DFT results

crystal  system  theory  z(N) − z(top atoms of clean surface) [Å]  r(N–nearest W) [Å]  net Bader charge of N [e]
the transition state for diffusion of N into the W(100) surface  1.2 N atoms/nm², between its most stable site on the surface and that up to 2.15 Å deep  rev-vdW-DF2  -2.22  1.96  -1.42